Calculated properties

formula & space group & case & functional & remark & result \\
\hline
α-cristobalite SiO2(101) with 4.9 single silanols per nm² & - & band of the O-H stretch of OH bonded to Si (one mode per cell) at the reacting site before the step Ga-O-H* + HfCl4 → Ga-O-HfCl3* + HCl (earlier: GaMe3 binds at O-H and loses Me as CH4, then H2O replaces the grafted group's Me with OH, releasing CH4 (twice)), 1.6 nm² cell & r²SCAN+rVV10 & such values missed their lab check in r2SCAN+rVV10 & harm. freq. 3813 cm-1; Morse-corrected vibrational frequency 3627 cm-1; harmonic freq. (deuterated, H → D) 2777 cm-1 \\
pristine α-Al2O3(0001) & - & band of the antisymmetric C-H stretch of CH3 bonded to Si (mixed with the antisymmetric C-H stretch of CH3 bonded to N; 4 modes per cell) at the reacting site after the step SiMe2(NMe2)2 → SiMe2(NMe2)* + NMe2*, 1.4 nm² cell & rev-vdW-DF2 & such values missed their lab check in r2SCAN+rVV10; other bonds also changed, which the equation doesn't show; the product may have lower forms & intensity-weighted average harmonic wavenumber 3001 cm-1 \\
gas-phase ligand exchange CoCl2 + SiH3N(CH3)2 → Co(N(CH3)2)Cl + SiH3Cl & - & - & collision-limit rate theory on PBE0-D3(BJ)//ωB97X-D3(BJ) & not checked against measurements; no saddle was found, and the real rate may be far lower & log10 of an upper limit on the rate constant (cm³ molecule⁻¹ s⁻¹) at 100 °C in the high-pressure limit -13.3; log10 of an upper limit on the rate constant (cm³ molecule⁻¹ s⁻¹) at 200 °C in the high-pressure limit -12.3; log10 of an upper limit on the rate constant (cm³ molecule⁻¹ s⁻¹) at 300 °C in the high-pressure limit -11.7; log10 of an upper limit on the rate constant (cm³ molecule⁻¹ s⁻¹) at 400 °C in the high-pressure limit -11.2 \\
5-layer stack of H-MoTe2 in AbA BcB CaC AbA BcB stacking & - & sites lettered from the bottom, anions in capitals & rev-vdW-DF2 & not checked against measurements; sensitive to the choice of valence shells & interlayer binding energy per interface 22.84 meV/Å² \\
gaseous Ti(CF3)4 & - & name: tetrakis(trifluoromethyl)titanium & ωB97M-V without VV10//ωB97X-D3(BJ) & - & total dipole moment 0.08 D \\
diamond cubic Si & Fd-3m & Ni on Si's site, charge -1, 1 unpaired electron, no free-carrier scattering, 1e20 defects/cm³ & HSE06 (partly with r²SCAN force constants) + T-matrix and Boltzmann transport & the same calculation in r2SCAN missed its lab check on dopants that give free carriers; leaves out scattering by the defect's spin or reorientation; rough, as its electronic state depends on the k-points & defect contribution to the mean phonon scattering rate at 1 THz 38 ns⁻¹; defect contribution to the mean phonon scattering rate at 1.5 THz 430 ns⁻¹; defect contribution to the mean phonon scattering rate at 2 THz 110 ns⁻¹; defect contribution to the mean phonon scattering rate at 3 THz 270 ns⁻¹; defect contribution to the mean phonon scattering rate at 4 THz 170 ns⁻¹; defect contribution to the mean phonon scattering rate at 6 THz 130 ns⁻¹ \\
amorphous InGaZnO_x (In/Ga/Zn molar ratio 5/1/6) & - & O atom (bonded to 1 In, 1 Ga and 2 Zn; to 1 In and 3 Zn without the defect; 2.64 Å from the defect) at an O vacancy holding one H (charge -1; as H on metal; the missing O was bonded to 1 In, 1 Ga and 2 Zn; nearest metals Ga at 1.5 Å, Zn at 1.9 Å, In at 2.0 Å, Zn at 2.7 Å and Zn at 2.8 Å) & r²SCAN & such values missed their lab check; a learned potential made the glass; it may ionize in a larger cell; metals trap two of the electrons, and in HSE06 such forms are almost never as stable as charge +1 & ¹⁷O quadrupolar coupling constant C_Q -2.07 MHz; electric field gradient asymmetry parameter 0.50 \\
argutite (GeO2) & - & N_O-F_O, charge +1, spin 1/2, about C2v symmetry, nucleus: Ge with 5 O at 1.86 to 1.88 Å and 1 N at 1.97 Å, 1.97 Å from the atom with the most spin & PBEsol on HSE06 geometries & - & ⁷³Ge quadrupolar coupling constant -12.3 MHz; atomic spin population (Voronoi partitioning) -0.006 electrons \\
hybrid organosilica glass (SiCOH) with CH2 substituted for one in four bridging oxygens (simulation cell Si32C16O48H32) & - & reaction Si-O + CH3OH → Si-OCH3 + H-O of one molecule with one Si-O bond, at one 1.62 Å bond picked as typical, with the attacked Si bonded to 3 O and 1 C, and the leaving O to 2 Si at an angle of 143° to the bond & PBE0-D3(BJ) on r²SCAN+rVV10 geometries & not checked against measurements; the glass is a bond-switching model & E(pre-reaction complex) − E(empty glass) − E(free molecule) -0.54 eV \\
β-Si3N4(0001) with 6.0 F and 6.0 NH per nm² & - & Al atom (in C4H10Al; bonded to 2 C, and to 2 F of the surface) of reacted AlEt3 (split into C4H10AlF (with F from the slab, on F) and C2H5 (on Si)), coverage 0.67 per nm² & r²SCAN ΔSCF on r²SCAN+rVV10 geometries & its lab check passed, but had no case like this; its calibration, in a metal, may not carry over; other products may be lower & Al 2p3/2 BE (vs. E_vac of the adsorbate-free surface, one-point calibration to experiment) 78.88 eV \\
cubic Y2O3 & - & Bi_Y defect, on the Y site with 6 O neighbours at a mean 2.28 Å, net spin 0 μB at charge -2 and 1 μB at charge -3, in a metastable form at charge -3 & DD-r²SCAN & one charge is never the lowest (negative U); such values missed their lab check & reorganization energy in charge state -2, from the optimized geometry of charge state -3 1.63 eV; Huang–Rhys factor in charge state -2, starting from the geometry of charge state -3 64; effective vibrational energy ħΩ of the charge -2 state along the -2/-3 configuration coordinate 22 meV; effective vibrational energy ħΩ of the charge -3 state along the -2/-3 configuration coordinate 20 meV \\
amorphous In-Zn oxide (In:Zn = 1:3) & - & In atom (bonded to 6 O; 2.30 Å from the defect) at an O vacancy (charge +2; the missing O was bonded to 1 In and 3 Zn; nearest metals Zn at 2.3 Å, In at 2.3 Å, Zn at 2.6 Å, Zn at 2.7 Å and Zn at 2.7 Å) & LAK on r²SCAN geometries & such values missed their lab check, which had only other elements; a learned potential made the glass & ¹¹⁵In quadrupolar coupling constant C_Q 100 MHz \\
third transition state in the aqueous cleavage of the Ti-N bond of TiF3-NH2 (a cluster model of the oxidised surface of a nitride of Ti) by H3PO4 & - & 3 further explicit waters, etchant at 1 mol/L, a path on which the metal first binds the new group; at this point: Ti-N breaks and H transfer & ωB97M-V/SMD//B3LYP-D4 & - & Wiberg bond order (WBO) of the titanium–nitrogen bond to the leaving group 0.12; IAO-derived charge of the titanium center 1.64 e; partial charge on the leaving nitrogen from intrinsic atomic orbital analysis -0.84 e \\
CO2 adsorbate on a hydroxylated monoclinic HfO2(001) surface with a bridging OH coverage of 7.6 per nm² & - & coverage 0.95 per nm², intact & rev-vdW-DF2//r²SCAN+rVV10 & not checked against measurements; a bond of the surface opens & adsorbate binding energy E_b (more negative = stronger binding) -0.49 eV \\
Ru(dmbd)(CO)2 adsorbed on Al/Ru-terminated RuAl(110) & - & dmbd: 2,3-dimethylbutadiene & rev-vdW-DF2 & - & longest Ru-C bond length in the adsorbate 2.24 Å; longest intra-adsorbate C-C bond length 1.50 Å; longest C-O bond length in the adsorbate 1.25 Å \\
monoclinic Ga2O3 & - & Nb_Ga defect, charge +1, spin 1/2, on the Ga site with 6 O at a mean 2.00 Å, about Cs symmetry, nucleus: Ga with 4 O at 1.82 to 1.90 Å, 3.38 Å from the atom with the most spin & DD-PBE0 on HSE06 geometries & the isotropic part lacks core polarization & A_iso(⁶⁹Ga) 5.47 MHz; b(⁶⁹Ga) (axial hf term, A∥ = a + 2b) 0.53 MHz \\
substrate-free HfO2 film 6 cation layers thick, cut parallel to the (101) plane of the tetragonal P42/nmc crystal & - & indexed on a 3.6 × 3.6 × 5.2 Å cell, with 2 H2O taken up on each face, doped with 2 Al for Hf and 1 O vacancy per 45 Å² cell, dopants in the outermost cation layer at the face with the lower vacuum level before doping & LDA on r²SCAN+rVV10 geometries & not checked against measurements; includes the doped film's leaving its phase & ΔE_sol vs. corundum and monoclinic HfO2 0.315 eV per Al \\
diffusion of the pair of substitutional B and a vacancy on Si sites in bulk fluorite CoSi2 & - & - & PBEsol & not checked against measurements & migration barrier E_m 1.50 eV \\
CHCHCHCCHCH* → CHCHCCHCHC* + H* on Rh(100) & - & - & r²SCAN+rVV10//rev-vdW-DF2 & not checked against measurements & reaction energy relative to isolated adsorbed species, without coadsorbate interactions -0.21 eV \\
amorphous InGaZnO_x (In/Ga/Zn molar ratio 1/3/6) & - & O atom (bonded to 1 Ga and 3 Zn at 1.92 to 2.03 Å), defect-free, quenched sample 8 & r²SCAN & such values missed their lab check; a learned potential made the glass & ¹⁷O quadrupolar coupling constant C_Q 1.97 MHz; electric field gradient asymmetry parameter 0.82 \\
Zn2SnO4 (P4122) doped to 3.1×10²¹ cm⁻³ with Si on the Sn sublattice (25% of sites) & - & periodic array of neutral dopants, at the undoped r2SCAN lattice, no spin-orbit coupling & HSE06 on r²SCAN geometries & not checked against measurements & VBM energy of the doped crystal relative to the pristine VBM, after alignment at the host cores 0.116 eV; VBM spectral weight 91 %; Si share of the VB edge 0.1 %; ΔE_C on doping (host-core aligned) 0.104 eV; Bloch spectral weight of the CB edge 99 %; Si character at the bottom of the conduction band 2.7 % \\
gaseous Al(iBu)Cl2 & - & name: dichloro(isobutyl)aluminium & G0W0@ωB97X-D3(BJ)//ωB97X-D3(BJ) & not checked against measurements & IE of occupied level 8, numbered from the top with degenerate levels merged 13.2 eV; IE of occupied level 9, numbered from the top with degenerate levels merged 14.1 eV; IE of occupied level 10, numbered from the top with degenerate levels merged 14.5 eV; IE of occupied level 11, numbered from the top with degenerate levels merged 15.2 eV; IE of occupied level 12, numbered from the top with degenerate levels merged 15.7 eV; IE of occupied level 13, numbered from the top with degenerate levels merged 16.3 eV \\
first transition state of Si-O bond scission in Si(OH)2F-OSi(OH)3 (cluster model of SiO2) by acid hydrolysis with H3O⁺ in water & - & no further explicit waters, etchant at 1 mol/L, associative path; at this point: Si-O forms and H transfer & B3LYP-D4/C-PCM & - & distance between the central Si and the leaving O 1.750 Å; imaginary frequency magnitude 149 cm-1; interatomic distance r(Si-O) for the developing bond 2.249 Å; angle between the forming bond and the leaving-group bond 75 ° \\
pristine AlN(10-10) & - & band of the C-H stretch of CH3 bonded to N (the 2nd highest in wavenumber of 6 such; 2 modes per cell) at the reacting site after the step Hf(NMe2)4 → Hf(NMe2)3* + NMe2*, 0.9 nm² cell & rev-vdW-DF2 & not checked against measurements; the product may have lower forms & IR intensity per cell with the field normal to the surface 0.3 km/mol \\